ZrSiO4 [I4_1/amd], nitrogen substitutional on oxygen (N_{O}), net spin 1 μB at charge +2 and 0 μB at charge +1, in a metastable form at charge +1
functional: HISS + one-dimensional multiphonon theory with HSE06 coupling
remark: one charge is never the lowest (negative U); the same atoms are lower as another defect; such values missed their lab check badly, and real capture can be far faster
direct multiphonon capture cross-section at 300 K (hole capture at charge +1): 2.2e-19 cm²

the reaction CH3CHCH2* → CH3CHCH* + H* on Si-terminated CoSi2(111) precovered with 16.1 Si per nm², 1.12 nm² cell
functional: r²SCAN+rVV10//rev-vdW-DF2
remark: not checked against measurements
reaction energy (each species adsorbed separately): 0.33 eV

amorphous In-Ga-Zn oxide (In:Ga:Zn = 1:3:2), O atom (bonded to 1 In, 2 Ga and 1 Zn; 3.99 Å from the defect) at interstitial H (charge +1; as a hydroxyl; nearest metals Zn at 2.2 Å, Zn at 2.4 Å, In at 2.6 Å, Zn at 2.6 Å and Ga at 2.9 Å)
functional: r²SCAN
remark: such values missed their lab check; a learned potential made the glass; the sign means little, as η is near 1
quadrupole coupling C_Q of ¹⁷O: -2.06 MHz
field-gradient asymmetry η: 0.94

amorphous InGaZnO4, In atom (bonded to 5 O; 3.42 Å from the defect) at an O vacancy with one H 2.2 Å away (charge -1; as H on metal; the missing O was bonded to 1 Ga and 2 Zn; the metals nearest to the vacant site are Zn at 1.6 Å, Ga at 1.7 Å, Zn at 1.7 Å, Zn at 2.7 Å and Zn at 3.3 Å)
functional: LAK on r²SCAN geometries
remark: such values missed their lab check, which had only other elements; a learned potential made the glass; it may ionize in a larger cell; metals trap two of the electrons, and in HSE06 such forms are almost never as stable as charge +1
quadrupole coupling C_Q of ¹¹⁵In: -157 MHz

monoclinic ZrO2 [P2_1/c], aluminum-tantalum pair (Al_{Zr}–Ta_{Zr}), charge +1, spin 1/2, about C1 symmetry, nucleus: O with 3 Zr at 2.04 to 2.19 Å, 2.78 Å from the atom with the most spin
functional: PBEsol on HSE06 geometries
remark: a lower, rearranged state exists
isotropic ¹⁷O hyperfine coupling a: -5.93 MHz
axial ¹⁷O hyperfine coupling b (A∥ = a + 2b): -10.7 MHz
quadrupole coupling eQVzz/h of ¹⁷O: 1.02 MHz
net spin on the atom (in its Voronoi cell): 0.068 electrons

zinc-blende SiGe, vacancy-vacancy pair (v_{Ge}–v_{Ge}), an ordered alloy, net spin 1 μB at charge -1 and 0 μB at charge -2
functional: r²SCAN
remark: the same atoms are lower as another defect; this method missed its lab check
transition level above valence band (-1/-2): 0.47 eV
transition level below conduction band (-1/-2): 0.31 eV

α-Ge, nitrogen-oxygen pair (N_{Ge}–O_{i}), at the measured lattice, charge 0, spin 1/2, about C1 symmetry, nucleus: Ge with 3 Ge at 2.45 Å, with the most spin
functional: DD-PBE0 on HSE06 geometries
remark: the isotropic part lacks core polarization
isotropic ⁷³Ge hyperfine coupling a: -153 MHz
axial ⁷³Ge hyperfine coupling b (A∥ = a + 2b): -19.0 MHz

an N vacancy near the interface of Si3N4 on the polar faces of Al0.25Ga0.75N, 5.9 Å into the Al0.25Ga0.75N from interface 2, the N face, (000-1), of Al0.25Ga0.75N against Si3N4, at a site bonded to 2 Al + 2 Ga
functional: HSE
remark: one site in one model; this method missed its lab check
effective correlation energy U (charge 0): 0.20 eV

cleavage of the Si-N bond in Si(NH2)3-NH2 (a Si3N4 model cluster) by aqueous F⁻, 1 further explicit water, etchant at 1 mol/L, associative path
functional: ωB97M-V/SMD//B3LYP-D4
remark: this method missed its lab check; with so few waters the separated reactants lie too high, so the etchant seems too reactive
electronic energy of the reactant complex relative to the separated reactants: -28.7 kJ/mol
electronic energy of the first transition state relative to the separated reactants (Si-F forms): 2.2 kJ/mol
electronic energy of the first intermediate relative to the separated reactants (adduct): -20.9 kJ/mol
electronic energy of the second transition state relative to the separated reactants (H transfer): -11.3 kJ/mol
electronic energy of the second intermediate relative to the separated reactants (adduct): -21.7 kJ/mol
electronic energy of the third transition state relative to the separated reactants (Si-N breaks): 12.3 kJ/mol

Zr in place of one Co atom 1.9 Å below the ferromagnetic Co(0001) surface
functional: RPBE on rescaled rev-vdW-DF2 geometries
remark: the same calculation in rev-vdW-DF2 missed its lab check on pure metals
substitution energy (Zr taken from solid Zr, Co returned to ferromagnetic solid Co): 0.24 eV
segregation energy (from the like site 4.0 Å deep, negative if this site is favored): -0.09 eV

HCl* dissociation to Cl* and H* on the Al/Ru-terminated RuAl(110) surface
functional: rev-vdW-DF2
remark: the saddle is mainly another motion than the bond's breaking
Cl-H distance in the transition state (breaking bond): 1.32 Å
magnitude of the transition state's imaginary frequency (rigid slab): 244 cm-1
net Bader charge on the adsorbate in the transition state: 0.00 e
zero-point correction to the forward barrier: -0.03 eV

hydroxylated (-111) surface of monoclinic HfO2 with 2.3 terminal OH/nm² and 2.3 bridging OH/nm², band of the symmetric Mo-O stretch of O bonded to Hf and Mo (one mode per cell) at the reacting site after the step O-MoO2Cl* + H2O → O-MoO2(OH)* + HCl (earlier: MoO2Cl2 binds at O-H and loses Cl as HCl), 1.3 nm² cell
functional: rev-vdW-DF2
remark: not checked against measurements; the product may have lower forms
infrared intensity (per cell, field normal to the surface): 24 km/mol